First-principles data

At the DFT (PBE) level, Sr<sub>2</sub>ScNbO<sub>6</sub> (P4/mmm) shows a formation energy of -3.1 eV per atom.

According to DFT (r2SCAN), TiMo<sub>2</sub>NbO<sub>8</sub> (Cmmm) (at a pressure of 4 GPa) has a density of states within about 0.4 eV of the Fermi level of 0.403 states/eV per atom.

At the PBE+D3(BJ) level, 2H-stannic sulfide (at a pressure of 1.5 GPa) shows a volume of 22 Å³ per atom.

According to DFT (PBEsol), ordered Sn<sub>0.25</sub>Si<sub>0.25</sub>Ge<sub>0.5</sub> (R3m) (uniaxially strained by +2.4% along [0001]) has a volume of 25 Å³ per atom.

At the DFT-LDA level, BaAlS<sub>2</sub>F (P4/mmm) shows a volume of 18 Å³ per atom.

At the hybrid DFT (HSE06) level, ordered CdSe<sub>0.5</sub>Te<sub>0.5</sub> (P3m1) ((0001)-plane biaxial strain: -1.5%) shows a calculated band gap of 1.0 eV.

At the LAK level, Lu<sub>2</sub>GaAlO<sub>6</sub> (Cm) (remark: doubtful: it includes the strain energy of another functional's geometry) shows a formation energy of -3.2 eV per atom.

According to DFT (PBE), Ba<sub>2</sub>CaTi<sub>3</sub>O<sub>9</sub> (P4/mmm) has an electron effective mass of 0.60 electron masses.

According to DFT (r2SCAN), Ba<sub>2</sub>Mn<sub>2</sub>As<sub>2</sub>O (P6<sub>3</sub>/mmc) (remark: not the ground state) has a density of states within about 0.4 eV of the Fermi level of 0.069 states/eV per atom, a spin polarisation near the Fermi level of -8.52 % and a largest spin moment on one atom of 3.876 μB.

At the DFT (r2SCAN) level, NbMoS<sub>2</sub>Se<sub>2</sub> (P-6m2) (remark: doubtful: it includes the strain energy of another functional's geometry) shows a formation energy of -0.9 eV per atom.

According to PBE+D3(BJ), TaWSe<sub>4</sub> (Pmmn) (uniaxial ε_[001] = +2%, ε<sub>⊥</sub> = 0) has an energy relative to the unstrained cell of 3.978 meV/atom and a uniaxial stress, positive in tension of 3.187 GPa.

According to DFT (r2SCAN), Ti2MoVSi4 (Pmm2) (+3% biaxial strain in the (010) plane) has a density of states within about 0.2 eV of the Fermi level of 0.652 states/eV per atom.

According to PBE+D3(BJ), WMo<sub>3</sub>S<sub>6</sub>Se<sub>2</sub> (P3m1) ((0001)-plane biaxial strain: +3%) has an energy relative to the unstrained cell of 24.72 meV/atom and a mean in-plane stress, positive in tension of 7.210 GPa.

At the DFT (PBEsol) level, Nb3W3Co6Ni (Cm) shows a lattice constant a of 8.214 Å, a lattice constant b of 4.757 Å, a lattice constant c of 8.952 Å, a density of 12.39 g/cm³, a mean distance to the nearest neighbour of 2.473 Å and a β of the conventional cell of 107.8 °.

At the DFT (PBE) level, Mn<sub>2</sub>NiZnAl<sub>4</sub> (Pmmm) ((001)-plane biaxial strain: -1.5%) shows a density of states within about 0.2 eV of the Fermi level of 0.405 states/eV per atom, a spin polarisation near the Fermi level of 0.63 %, a largest spin moment on one atom of 2.443 μB, an energy relative to the unstrained cell of 1.845 meV/atom and a mean in-plane stress, positive in tension of -1.764 GPa.

According to DFT (r2SCAN), GaAlBN<sub>3</sub> (P3m1) (remark: without LO-TO splitting) has a highest zone-center phonon of 1091 cm⁻¹.

At the hybrid DFT (HSE06) level, NaBiF2Br2 (P4mm) (+1% biaxial strain in the (001) plane) shows a calculated smallest direct gap of 2.531 eV.

According to DFT (PBE), Sr2SnTiO6 (Fm-3m) (remark: doubtful: it includes the strain energy of another functional's geometry) has a formation energy of -2.6 eV per atom.

According to revTPSS, TaNbSi2 (R-3m) has a density of states within about 0.2 eV of the Fermi level of 0.632 states/eV per atom and a mean Fermi velocity of 4.979 10⁵ m/s.

According to LAK, Ba<sub>2</sub>CeMoS<sub>6</sub> (P4/mmm) has a density of states within about 0.2 eV of the Fermi level of 0.344 states/eV per atom.

According to CHGNet 0.3.0 (machine-learned potential), Si5GeN8 (Cc) has a volume of 11 Å³ per atom.

According to DFT (PBEsol), Ti3In (P63/mmc) (on the lattice of Ti3Al) (remark: doubtful: differences from other cells or methods may come from unequal k-meshes, smearings or other settings) has a lowest optical phonon at the zone centre (negative if imaginary) of 88.04 cm⁻¹.

At the PW91 level, Ti<sub>2</sub>Pt<sub>2</sub>GeSi (R3m) ((0001)-plane biaxial strain: +1.6%) shows a calculated smallest direct gap of 1.142 eV.

According to DFT (r2SCAN), NbReSi4 (C2/m) (remark: doubtful: it includes the strain energy of another functional's geometry) has a formation energy of -0.4 eV per atom.

At the HSE06@PBE level, ordered Mg<sub>0.5</sub>Hg<sub>0.5</sub>Br<sub>2</sub> (P-4m2) shows a calculated band gap of 3.1 eV.

According to SevenNet-0 (machine-learned potential), CdZnSeTe (P3m1) (+1.6% uniaxial strain along [11-20], other dimensions held) has an energy relative to the unstrained cell of 1.366 meV/atom and a uniaxial stress, positive in tension of 0.915 GPa.

At the DFT (PBE) level, Fe2CoNi (Pmmm) shows a magnetic moment of 1.6 μB per atom.

At the PBE+U level, Rb<sub>4</sub>CoGe<sub>2</sub>O<sub>7</sub> (P-1) shows a volume of 21 Å³ per atom.

According to DFT (r2SCAN), ZrTi<sub>3</sub>NbN<sub>5</sub> (I4mm) has a density of 6.361 g/cm³, a mean distance to the nearest neighbour of 2.120 Å, a lattice constant a of 3.086 Å, a lattice constant c of 21.81 Å and a mean distance from the Zr site to its 6 nearest neighbours of 2.197 Å.

According to DFT (PBE), Mn4Ir3RhSi4 (Pm) (-1.6% uniaxial strain along [010]) has a density of states within about 0.4 eV of the Fermi level of 0.519 states/eV per atom, a spin polarisation near the Fermi level of -16.10 %, a largest spin moment on one atom of 3.384 μB, an energy relative to the unstrained cell of 1.924 meV/atom and a uniaxial stress, positive in tension of -2.759 GPa.

At the DFT-LDA level, SnC<sub>3</sub>Si (R3m) (at a pressure of 4 GPa) shows a change in volume of -2.020 %.

At the GFN1-xTB (tight binding) level, ordered WS<sub>0.75</sub>Se<sub>1.25</sub> (P3m1) shows a calculated band gap of 1.4 eV.